Computed values

Ge5Si7 (space group P3m1), +2% uniaxial strain along [1-100]
functional: PET-OMAD-S (machine-learned potential)
energy relative to the unstrained cell: 3.280 meV/atom
uniaxial stress, positive in tension: 2.477 GPa

ordered Mg$_{0.125}$Cd$_{0.375}$Zn$_{0.5}$O (space group No. 156), -2% biaxial strain in the (0001) plane
functional: DFT-PBEsol
energy relative to the unstrained cell: 5.496 meV/atom
mean in-plane stress, positive in tension: -3.178 GPa

ZrTiO4 (space group Pmn21), -1% biaxial strain in the (001) plane
functional: rigid-ion Morse (force field)
energy relative to the unstrained cell: 1.509 meV/atom
mean in-plane stress, positive in tension: -1.276 GPa

CoNi$_{3}$Si$_{8}$ (space group No. 166), +3.38% shear strain between [1-100] and [11-20]
functional: SevenNet-0 (machine-learned potential)
energy relative to the unstrained cell: 1.133 meV/atom
shear stress: 0.824 GPa

ordered CdS$_{0.4}$Se$_{0.2}$Te$_{0.4}$ (space group No. 160), -1.5% uniaxial strain along [0001]
functional: DFT (r2SCAN)
energy relative to the unstrained cell: 1.232 meV/atom
uniaxial stress, positive in tension: -0.876 GPa

Fe$_{3}$PtNi$_{8}$ (space group No. 47), +1.5% biaxial strain in the (100) plane
functional: PET-OMat-S (machine-learned potential)
energy relative to the unstrained cell: 3.700 meV/atom
mean in-plane stress, positive in tension: 3.329 GPa

ε-indium(II) selenide, -3% biaxial strain in the (0001) plane
functional: PBE+D4
energy relative to the unstrained cell: 13.34 meV/atom
mean in-plane stress, positive in tension: -2.559 GPa

ordered In$_{0.5}$Al$_{0.5}$P$_{0.5}$As$_{0.5}$ (space group No. 160), -0.5% biaxial strain in the (0001) plane
functional: GFN1-xTB (tight binding)
energy relative to the unstrained cell: 0.420 meV/atom
mean in-plane stress, positive in tension: -0.555 GPa

ordered Mg$_{0.25}$Zn$_{0.75}$O (space group No. 156), +2.4% biaxial strain in the (0001) plane
functional: rigid-ion Morse (force field)
energy relative to the unstrained cell: 5.931 meV/atom
mean in-plane stress, positive in tension: 2.863 GPa

ordered InAs$_{0.5}$Sb$_{0.5}$ (space group No. 115), +3% biaxial strain in the (001) plane
functional: PET-OMAD-S (machine-learned potential)
energy relative to the unstrained cell: 9.774 meV/atom
mean in-plane stress, positive in tension: 1.574 GPa

Hf$_{2}$ZrNbO$_{8}$ (space group No. 25), -1.5% uniaxial strain along [100]
functional: SevenNet-l3i5 (machine-learned potential)
energy relative to the unstrained cell: 1.561 meV/atom
uniaxial stress, positive in tension: -2.926 GPa

SrPbSnTiO$_{6}$ (space group No. 82), -0.75% biaxial strain in the (100) plane
functional: PET-OMat-S (machine-learned potential)
energy relative to the unstrained cell: 1.369 meV/atom
mean in-plane stress, positive in tension: -2.243 GPa

W$_{2}$MoSi$_{6}$ (space group No. 12), -0.5% biaxial strain in the (001) plane
functional: MACE-MPA-0 (machine-learned potential)
energy relative to the unstrained cell: 1.293 meV/atom
mean in-plane stress, positive in tension: -3.074 GPa

Au4CeSi2 (space group Cmmm, #65), +3% isotropic strain within the (100) plane
functional: SevenNet-l3i5 (machine-learned potential)
energy relative to the unstrained cell: 9.842 meV/atom
mean in-plane stress, positive in tension: 2.693 GPa

Mn$_{6}$RuPtN$_{2}$ (space group No. 123), -1.5% biaxial strain in the (001) plane
functional: MACE-MPA-0 (machine-learned potential)
energy relative to the unstrained cell: 4.744 meV/atom
mean in-plane stress, positive in tension: -4.779 GPa

greenockite (cadmium(II) sulfide), -0.8% biaxial strain in the (0001) plane
functional: PET-MAD-S 1.6+D3(BJ) (machine-learned potential)
energy relative to the unstrained cell: 0.914 meV/atom
mean in-plane stress, positive in tension: -0.735 GPa

I4MnPb (space group R-3m, #166), -0.5% isotropic strain within the (0001) plane
functional: PET-OMat-S+D3(BJ) (machine-learned potential)
energy relative to the unstrained cell: 0.238 meV/atom
mean in-plane stress, positive in tension: -0.213 GPa

Ge (germanium) (space group No. 96), -1.2% uniaxial strain along [110]
functional: DFT-PBE
energy relative to the unstrained cell: 0.934 meV/atom
uniaxial stress, positive in tension: -1.146 GPa

Sc$_{2}$S$_{3}$ (scandium sesquisulfide) (space group No. 12), -0.5% uniaxial strain along [010]
functional: DFT-PBE
energy relative to the unstrained cell: 0.196 meV/atom
uniaxial stress, positive in tension: -0.492 GPa

Pt3NiGe2Si2 (space group Pm), +1.5% biaxial strain in the (001) plane
functional: PET-OMat-S (machine-learned potential)
energy relative to the unstrained cell: 4.610 meV/atom
mean in-plane stress, positive in tension: 3.130 GPa

Bi$_{2}$InSbTe$_{6}$, free-standing 2D crystal, +1.5% biaxial strain in its plane
functional: MACE-MPA-0 (machine-learned potential)
energy relative to the unstrained cell: 2.880 meV/atom
mean in-plane stress, positive in tension: 0.898 N/m

BiSbTe$_{3}$ (space group No. 156), +4.5% uniaxial strain along [11-20]
functional: rev-vdW-DF2
energy relative to the unstrained cell: 9.092 meV/atom
uniaxial stress, positive in tension: 1.876 GPa

Li$_{8}$HfO$_{6}$ (space group No. 148), +1% biaxial strain in the (0001) plane
functional: PET-OMat-S (machine-learned potential)
energy relative to the unstrained cell: 1.030 meV/atom
mean in-plane stress, positive in tension: 1.782 GPa

Ga$_{2}$AlBP$_{4}$ (space group No. 6), -4.5% biaxial strain in the (001) plane
functional: RPBE+D3
energy relative to the unstrained cell: 51.87 meV/atom
mean in-plane stress, positive in tension: -10.54 GPa

ordered Ge$_{1.5}$Si$_{1.5}$N$_{4}$ (space group No. 174), +3% uniaxial strain along [1-100]
functional: PET-OMat-S (machine-learned potential)
energy relative to the unstrained cell: 8.329 meV/atom
uniaxial stress, positive in tension: 7.816 GPa

TiVO4 (space group I-4m2), -1% biaxial strain in the (110) plane
functional: MACE-MPA-0 (machine-learned potential)
energy relative to the unstrained cell: 1.485 meV/atom
mean in-plane stress, positive in tension: -2.062 GPa

ordered Ga$_{0.5}$Al$_{0.5}$Sb$_{0.75}$P$_{0.25}$ (space group No. 156), -3% biaxial strain in the (0001) plane
functional: DFT-PBE
remark: doubtful: it includes the strain energy of another functional's geometry
energy relative to the unstrained cell: 36.87 meV/atom

Co$_{2}$CuAl$_{2}$ (space group No. 166), -3.6% biaxial strain in the (0001) plane
functional: DFT-PBE
remark: doubtful
energy relative to the unstrained cell: 32.52 meV/atom
mean in-plane stress, positive in tension: -11.12 GPa

ordered In$_{0.5}$Ga$_{0.5}$Se, free-standing 2D crystal, -1.6% uniaxial strain in its plane, at right angles to a shortest lattice vector
functional: DFT-PBE
energy relative to the unstrained cell: 1.649 meV/atom
uniaxial stress, positive in tension: -0.891 N/m

Na2MoO4 (space group Fd-3m), -0.5% uniaxial strain along [001]
functional: PET-OMat-S (machine-learned potential)
energy relative to the unstrained cell: 0.082 meV/atom
uniaxial stress, positive in tension: -0.378 GPa

Al$_{3}$As$_{2}$Sb (space group No. 119), +2% biaxial strain in the (001) plane
functional: DFT (r2SCAN)
energy relative to the unstrained cell: 6.387 meV/atom
mean in-plane stress, positive in tension: 2.006 GPa

CsKBrI (space group P4mm), +2% biaxial strain in the (100) plane
functional: PET-OMAD-S (machine-learned potential)
energy relative to the unstrained cell: 1.256 meV/atom
mean in-plane stress, positive in tension: 0.223 GPa